crystal  symmetry  method  remark  result
Co₅Ni₄Ir  P1  DFT (r2SCAN)  -  elastic stiffness constant C45 -0.5 GPa; elastic stiffness constant C46 1.8 GPa; elastic stiffness constant C56 6.2 GPa
La₅Y₃O₁₂  I2₁2₁2₁  DFT (r2SCAN)  -  elastic stiffness constant C44 53.2 GPa; elastic stiffness constant C55 53.6 GPa; elastic stiffness constant C66 54.5 GPa
manganese(II) nitride  R3̄c  DFT (r2SCAN)  -  elastic stiffness constant C11 180 GPa; elastic stiffness constant C12 54.7 GPa; elastic stiffness constant C13 67.8 GPa; elastic stiffness constant C33 237 GPa; elastic stiffness constant C44 75.1 GPa; elastic stiffness constant C14 2.4 GPa
La₁₀In₃Sn₃  P6̄2m  DFT (r2SCAN)  -  elastic stiffness constant C11 85.5 GPa; elastic stiffness constant C12 39.0 GPa; elastic stiffness constant C13 26.8 GPa; elastic stiffness constant C33 52.2 GPa; elastic stiffness constant C44 22.1 GPa
crednerite CuMnO₂  -  r2SCAN+U  -  elastic stiffness constant C46 -2.4 GPa
TiNi₂Pd₃  Cmmm  DFT (r2SCAN)  -  elastic stiffness constant C11 255 GPa; elastic stiffness constant C12 154 GPa; elastic stiffness constant C13 155 GPa; elastic stiffness constant C22 259 GPa; elastic stiffness constant C23 152 GPa; elastic stiffness constant C33 262 GPa
IrGa₄Al  I4/mcm  DFT (r2SCAN)  -  elastic stiffness constant C11 176 GPa; elastic stiffness constant C12 45.5 GPa; elastic stiffness constant C13 82.0 GPa; elastic stiffness constant C33 258 GPa; elastic stiffness constant C44 17.3 GPa; elastic stiffness constant C66 63.9 GPa
Zr₂Ga  P6̄2m  DFT (r2SCAN)  -  elastic stiffness constant C11 189 GPa; elastic stiffness constant C12 69.5 GPa; elastic stiffness constant C13 82.1 GPa; elastic stiffness constant C33 156 GPa; elastic stiffness constant C44 65.1 GPa
CrPt6Cu5  Immm  DFT (r2SCAN)  -  elastic stiffness constant C11 296 GPa; elastic stiffness constant C12 184 GPa; elastic stiffness constant C13 182 GPa; elastic stiffness constant C22 242 GPa; elastic stiffness constant C23 179 GPa; elastic stiffness constant C33 301 GPa
Tl3B3S10  P-1  DFT (r2SCAN)  -  elastic stiffness constant C11 36.5 GPa; elastic stiffness constant C12 12.7 GPa; elastic stiffness constant C13 13.7 GPa; elastic stiffness constant C22 31.5 GPa; elastic stiffness constant C23 26.7 GPa; elastic stiffness constant C33 46.3 GPa
CrPd₄PtP  P4/mmm  DFT (r2SCAN)  -  elastic stiffness constant C11 257 GPa; elastic stiffness constant C12 178 GPa; elastic stiffness constant C13 126 GPa; elastic stiffness constant C33 287 GPa; elastic stiffness constant C44 60.4 GPa; elastic stiffness constant C66 113 GPa
IrPd₃In₄  P4/mmm  DFT (r2SCAN)  -  elastic stiffness constant C11 196 GPa; elastic stiffness constant C12 115 GPa; elastic stiffness constant C13 138 GPa; elastic stiffness constant C33 161 GPa; elastic stiffness constant C44 66.0 GPa; elastic stiffness constant C66 58.3 GPa
full-Heusler YPd₂Pb  -  DFT (r2SCAN)  -  elastic stiffness constant C11 129 GPa; elastic stiffness constant C12 94.2 GPa; elastic stiffness constant C44 29.3 GPa
Sc₈PtZn₂  C2/m  DFT (r2SCAN)  -  elastic stiffness constant C11 106 GPa; elastic stiffness constant C12 50.9 GPa; elastic stiffness constant C13 61.8 GPa; elastic stiffness constant C22 113 GPa; elastic stiffness constant C23 53.0 GPa; elastic stiffness constant C33 110 GPa
C8H5CuN7O2  P-1  r2SCAN+rVV10  -  elastic stiffness constant C45 2.9 GPa; elastic stiffness constant C46 0.1 GPa; elastic stiffness constant C56 0.4 GPa
Mg5Pt4Ga  P4/mmm  DFT (r2SCAN)  elastically unstable  elastic stiffness constant C11 78.6 GPa; elastic stiffness constant C12 147 GPa; elastic stiffness constant C13 95.0 GPa; elastic stiffness constant C33 121 GPa; elastic stiffness constant C44 76.3 GPa; elastic stiffness constant C66 77.2 GPa
NiPd₃Si₄  P2₁/m  DFT (r2SCAN)  -  elastic stiffness constant C46 -8.3 GPa
BaSnNb₂O₈  C2/m  DFT (r2SCAN)  -  elastic stiffness constant C11 51.8 GPa; elastic stiffness constant C12 33.6 GPa; elastic stiffness constant C13 22.0 GPa; elastic stiffness constant C22 140 GPa; elastic stiffness constant C23 49.6 GPa; elastic stiffness constant C33 91.3 GPa
Bi2O(SO4)2  P-1  DFT (r2SCAN)  -  elastic stiffness constant C24 -1.5 GPa; elastic stiffness constant C25 -1.7 GPa; elastic stiffness constant C26 -4.4 GPa; elastic stiffness constant C34 -4.3 GPa; elastic stiffness constant C35 -2.8 GPa; elastic stiffness constant C36 -3.3 GPa
Y₂Co₂SnSiC  Cm  DFT (r2SCAN)  -  elastic stiffness constant C11 211 GPa; elastic stiffness constant C12 54.4 GPa; elastic stiffness constant C13 55.8 GPa; elastic stiffness constant C22 202 GPa; elastic stiffness constant C23 98.1 GPa; elastic stiffness constant C33 174 GPa
H-lanthanum borate  -  DFT (r2SCAN)  -  elastic stiffness constant C44 26.5 GPa; elastic stiffness constant C55 39.2 GPa; elastic stiffness constant C66 65.9 GPa; elastic stiffness constant C15 24.8 GPa; elastic stiffness constant C25 11.1 GPa; elastic stiffness constant C35 33.3 GPa
Sr₃Ga₂Sn₄  C2/m  DFT (r2SCAN)  -  elastic stiffness constant C46 0.6 GPa
Nd₃Tl₅  Cmcm  DFT (r2SCAN)  -  elastic stiffness constant C11 90.2 GPa; elastic stiffness constant C12 45.2 GPa; elastic stiffness constant C13 43.5 GPa; elastic stiffness constant C22 92.1 GPa; elastic stiffness constant C23 33.5 GPa; elastic stiffness constant C33 94.0 GPa
V₃CrC  C2/m  DFT (r2SCAN)  -  elastic stiffness constant C44 103 GPa; elastic stiffness constant C55 115 GPa; elastic stiffness constant C66 107 GPa; elastic stiffness constant C15 19.2 GPa; elastic stiffness constant C25 2.3 GPa; elastic stiffness constant C35 -32.1 GPa